{"compound": "BaSrS12", "space_group": "#5", "method": "HSE06 hybrid DFT", "cell volume per atom [Å^3/atom]": 29.7}
{"compound": "FeCoNiB3", "space_group": "#8", "system": "V_B^0 (site 4 of 6), supercell size: 36 atoms", "method": "N12", "density of states within about 0.4 eV of the Fermi energy [states/eV per atom]": 0.521, "spin polarization near the Fermi level [%]": -10.14, "largest local magnetic moment (spin contribution) [μB]": 0.853}
{"compound": "CsRb4I5(11-20) surface", "space_group": "#166", "system": "film 10.4 angstroms in thickness", "method": "HSE06 hybrid DFT", "computed minimum direct band gap [eV]": 4.368}
{"compound": "zirconium titanate(001) surface", "space_group": "#4", "system": "film 15.3 angstroms in thickness", "method": "r2SCAN meta-GGA", "⟨dNN⟩ [Å]": 1.946, "distance between the top and bottom atomic planes of the slab [Å]": 15.02, "shortest interatomic contact [Å]": 1.802}
{"compound": "TaCrP", "space_group": "P-62m", "method": "r2SCAN meta-GGA", "formation enthalpy [eV atom⁻¹]": -0.64}
{"compound": "NbMo2Se6", "space_group": "#8", "method": "vdW-DF2", "density of states within about 0.4 eV of the Fermi energy [states/eV per atom]": 0.435}
{"compound": "K3OBr", "space_group": "P4/mbm", "system": "(100) surface, 10.9 Å film", "method": "mBEEF", "electron affinity [eV]": 0.98}
{"compound": "InGa2AsSb2(010) surface", "space_group": "#8", "system": "film 6.5 angstroms in thickness", "method": "r2SCAN meta-GGA", "electron affinity [eV]": 4.49}